First-principles data

compound, symmetry, functional, result
V2Ru3Pt, #141, r2SCAN, N(EF) with SOC 1.15 per eV per atom; cohesive energy Ec including the spin-orbit interaction 5.69 eV atom⁻¹
Cs2CePa2Se6, #12, r2SCAN+rVV10, N(EF) with SOC 0.51 per eV per atom
ScHfFeNi, #99, r2SCAN, N(EF) with SOC 0.47 per eV per atom; cohesive energy Ec including the spin-orbit interaction 5.06 eV atom⁻¹
Ti3Nb3Sn2, #25, r2SCAN, N(EF) with SOC 1.11 per eV per atom
MgV4Ir5, #123, r2SCAN, N(EF) with SOC 0.70 per eV per atom; cohesive energy Ec including the spin-orbit interaction 5.76 eV atom⁻¹
AgAu15In4, P4/mmm, r2SCAN, N(EF) with SOC 0.34 per eV per atom
Ac2Mg6Si3, P-62m, r2SCAN, N(EF) with SOC 0.12 per eV per atom
VW4Mo3, #71, r2SCAN, N(EF) with SOC 0.41 per eV per atom
HfAg2Zn9, #166, r2SCAN, N(EF) with SOC 0.29 per eV per atom
Sc2Pt2CuZn, #72, r2SCAN, N(EF) with SOC 0.54 per eV per atom; cohesive energy Ec including the spin-orbit interaction 4.82 eV atom⁻¹
Sc4Mg3Pt, #123, r2SCAN, N(EF) with SOC 0.65 per eV per atom; cohesive energy Ec including the spin-orbit interaction 3.66 eV atom⁻¹
TiWB4, Immm, r2SCAN, N(EF) with SOC 0.30 per eV per atom; cohesive energy Ec including the spin-orbit interaction 6.81 eV atom⁻¹